Simulation summary

crystal; symmetry; system; functional; remark; result; measured
2H-Ag; -; -; BEEF-vdW; -; "basal-plane ρλ 8.741 10⁻¹⁶ Ω m²; bulk resistivity × MFP, c direction 9.078 10⁻¹⁶ Ω m²"; -
CdNiRhSc; No. 216; -; r2SCAN; -; "density of states within about 0.2 eV of the Fermi energy 0.573 states/eV per atom; average vF 3.576 10⁵ m/s"; -
Cl6Cs2InLi; No. 225; P = 1 GPa; HSE06; -; calculated bandgap 4.40 eV; -
CuZn2; No. 129; (001) biaxial strain, ε = -3.6%; TPSS; -; density of states within about 0.2 eV of the Fermi energy 0.216 states/eV per atom; -
Zn4Se2STe; I-42m; -; vdW-DF3-opt1; -; heat of formation -0.64 eV atom⁻¹; -
AlKTe2; No. 140; -; PBEsol+D3(BJ); -; highest Gamma-point phonon wavenumber of the calculated cell 344.9 cm-1; -
AlB2InP4; No. 25; P = 10 GPa; HSE06; -; "lattice constant a 3.422 Å; b-axis lattice constant 6.853 Å; cell parameter along the c axis 5.276 Å; theoretical density 3.856 g/cc; mean NN distance 2.084 Å; shortest B–neighbor distance in the first coordination shell 1.989 Å"; -
As2H2O6Ti; No. 147; -; SCAN0; -; calculated bandgap 5.21 eV; -
LaCo2Ga2; I4/mmm; -; MACE-MPA-0 (machine-learned potential); -; compression modulus 85 GPa; -
CGaNbZr; No. 187; -; WC; -; density of states within about 0.2 eV of the Fermi energy 0.351 states/eV per atom; -
CeGa6Ir2La; No. 38; (001) biaxial strain, ε = +1%; HSE06; -; average volume per atom 19.7 Å³/atom; -
SSeZr; No. 166; with the lattice vectors of PtSSe; r2SCAN+D3(BJ); -; calculated bandgap 0.00 eV; SSeZr (P-3m1): band gap = 1.46 eV (single crystal, n-type, approximate)
LuZn6Zr; No. 187; -; LDA; doubtful: it includes the strain energy of another functional's geometry; heat of formation -0.29 eV atom⁻¹; -
BaGa3In; No. 119; (001) biaxial strain, ε = +1%; PBEsol; -; average volume per atom 23.7 Å³/atom; -
LiNiScSi; No. 216; (001) biaxial strain, ε = +2.4%; HSE06; -; average volume per atom 13.5 Å³/atom; -
B2BaCdO5; No. 5; -; r2SCAN+D3(BJ); -; electron effective mass m* 0.55 m₀; -